We ran r2SCAN with the coupling to phonons on tetragonal ScZr4N4 [I4/m] and found that its Sommerfeld coefficient γ (r2SCAN, SOC-corrected where applicable) is 14.61 mJ/(mol K²). We ran r²SCAN on orthorhombic Ca3Pt3Al [Cmcm] and found that its mass density is 7.93 g/cm3, its formation energy with respect to competing phases is 23 meV/atom, its cohesive energy is 4.87 eV atom⁻¹ and its N(E_F) is 0.39 per eV per atom. When AgZnGaPo3 [Cm] is calculated with r2SCAN+rVV10, the shear modulus is 14 GPa and the elastic modulus is 39 GPa. We ran r²SCAN on tetragonal MgBeTe2 [I-42d] and found that its r2SCAN-BTE phonon thermal conductivity at 300 K, maximised over all directions is 16.73 W/m·K. We ran r2SCAN, for the best-conducting or the mean polarisation on hexagonal LiCaPb [P-6m2] (wavelength: 633, thickness: 10) (remark: above a zero of ε1 at 0.77 eV that is too damped to count) and found that its lowest plasmon excitation energy (polarization-averaged or polarized along the best-conducting direction) is 11.31 eV. We ran strained cells' stresses (r2SCAN+rVV10) on Rb2CuTaTe4 [Fddd] (temperature: 600, bands: hse06, carriers: electrons, doping: 19) and found that its longitudinal elastic modulus (AMSET input) is 27 GPa. We ran r2SCAN+U on monoclinic BaCrTeO6 [C2] (remark: without scattering by spins) and found that its a-axis lattice thermal conductivity κ_lat at 300 K (r2SCAN+U, phonon BTE) is 4.10 W/m·K, its lattice contribution to the thermal conductivity along b at 300 K (Peierls–Boltzmann equation, r2SCAN with a Hubbard U correction) is 4.03 W/m·K, its κ_ph ∥ c (300 K, BTE, r2SCAN with Hubbard U) is 2.30 W/m·K, its r2SCAN+U Boltzmann-transport lattice thermal conductivity κ_l along the highest-κ direction at 300 K is 4.11 W/m·K and its directionally averaged isotopically pure lattice thermal conductivity κ_lat at 300 K from the Boltzmann transport equation with r²SCAN+U is 3.49 W/m·K. When tetragonal CoPtSn4 [P4/mmm] is calculated with r²SCAN, the total magnetic moment per atom is 0.00 μB/atom. We ran HSE06 on pseudowollastonite-type SrSiO3 and found that its calculated lowest direct bandgap is 6.48 eV. When the (20-1) surface of monoclinic La2UTc2 [C2/c] is calculated with r2SCAN+rVV10, the work function φ is 3.32 eV. We ran the bands' velocities (r2SCAN, with PBEsol's spin-orbit correction) on hexagonal Hf5Ge3 [P6_3/mcm] and found that its ω_p (r2SCAN + SOC correction, if any) is 2.94 eV. When the (110) surface of cubic Ti3Al2O [P4_132] is calculated with r²SCAN, the surface energy is 2.05 J/m^2.